First-principles data

Crystal  Space group  Case  Theory  Remark  Result
monoclinic ZrO2  P21/c  Ba on Zr's site, charge -1, spin 1/2, about C1 symmetry, nucleus: Zr with 7 O at 2.05 to 2.23 Å, 2.19 Å from the atom with the most spin  PBEsol on HSE06 geometries  this charge is never the stable one  ⁹¹Zr quadrupole coupling constant C$_Q$ 21.8 MHz; net spin within the atom's Voronoi cell -0.005 electrons
gas-phase formation of Rh(CH$_2$CHCH$_2$)$_2$Cl and Ti(CH$_2$CHCH$_2$)Cl$_3$ from Rh(CH$_2$CHCH$_2$)$_3$ and TiCl$_4$ via ligand exchange  -  -  PW6B95-D3(BJ)//ωB97X-D3(BJ)  not checked against measurements; part of the path wasn't followed, so the barrier may be higher; a lower saddle may exist  enthalpy of the singlet transition state for step 2 of 2 relative to the separated reactants at 298 K 50.6 kJ/mol
(101) facet of SiO$_2$ in the α-cristobalite phase capped with 4.9 F per nm²  -  surface F atom (bonded to Si, and to Zr of the adsorbate; 0.5 Å below the adsorbate-free surface's top heavy atom) beside intact adsorbed Zr(NMe2)4, surface coverage 0.61 nm⁻²  PBEsol ΔSCF on r2SCAN+rVV10 geometries  its lab check passed, but had no case like this; at best metastable, as a reacted form is lower  F 1s BE (vs. E$_{vac}$ of the adsorbate-free surface, one-point calibration to experiment) 691.45 eV
pristine Mo(100) after an uptake of 15.2 N atoms nm⁻²  -  recoil ejection of MoN from the surface, MoN kicked as a unit along the outward surface normal, shared ligands included, bound by 8 Mo-Mo, 3 Mo-N and 2 N-Mo bonds, Mo 1.07 Å below the topmost atom, 0.79 nm² supercell, T = 0 K  r2SCAN  -  mean Bader charge on the bonded Mo neighbors before the kick 0.93 e; mean Bader charge on the bonded N neighbors before the kick -1.24 e